Computed values

calcium bismuth scandium oxide (Ca$_2$BiScO$_6$) [P2$_1$/c, #14] | the RPA on formation and cohesion (on r²SCAN's orbitals) | ΔE$_f$^RPA: -2.69 eV atom⁻¹ | RPA cohesive energy: 5.12 eV atom⁻¹
zirconium tantalum nitride (ZrTa$_2$N$_4$) [C2/m, #12] | the RPA on formation and cohesion (on r²SCAN's orbitals) (remark: from hcp Zr) | ΔE$_f$^RPA: -1.27 eV atom⁻¹
diplatinum silicide [I4/mmm, #139] | the RPA on formation and cohesion (on r²SCAN's orbitals) | ΔE$_f$^RPA: -0.66 eV atom⁻¹ | RPA cohesive energy: 5.87 eV atom⁻¹ [observed: formation enthalpy = -213 kJ/mol (298 K)]
magnesium nickel arsenide (MgNi$_5$As$_2$) [Immm, #71] | the RPA on formation and cohesion (on r²SCAN's orbitals) (remark: from grey As) | ΔE$_f$^RPA: -0.25 eV atom⁻¹
tungsten cobalt boride (WCo$_2$B$_4$) [Immm, #71] | the RPA on formation and cohesion (on r²SCAN's orbitals) (remark: from ferromagnetic hcp Co) | ΔE$_f$^RPA: -0.29 eV atom⁻¹
monoclinic Nb$_6$C$_5$ [C2/m, #12] | the RPA on formation and cohesion (on r²SCAN's orbitals) | ΔE$_f$^RPA: -0.72 eV atom⁻¹ | RPA cohesive energy: 7.74 eV atom⁻¹
yttrium zirconium boride (YZrB$_4$) [P6/mmm, #191] | the RPA on formation and cohesion (on r²SCAN's orbitals) (remark: from hcp Zr) | ΔE$_f$^RPA: -0.86 eV atom⁻¹
nickel gold germanide (NiAuGe$_2$) [P-3m1, #164] | the RPA on formation and cohesion (on r²SCAN's orbitals) | ΔE$_f$^RPA: -0.03 eV atom⁻¹ | RPA cohesive energy: 3.85 eV atom⁻¹